monoclinic hafnium dioxide, complex of substitutional lanthanum on the hafnium site and a vacancy on the oxygen sublattice (La(Hf)–V(O)), charge 0, spin 1/2, on the O site with 3 Hf at a mean 2.08 Å, about C1 symmetry, nucleus: O with 3 Hf at 2.06 to 2.17 Å, 3.72 Å from the atom with the most spin
functional: PBEsol on HSE06 geometries
isotropic hyperfine interaction with the oxygen-17 nucleus: -8.86 MHz
electron–nuclear dipolar coupling constant T for ¹⁷O (A∥ = A_iso + 2T): -1.65 MHz
oxygen-17 quadrupole coupling constant (QCC): 1.31 MHz
integrated spin magnetization in the atom's Voronoi volume: 0.040 electrons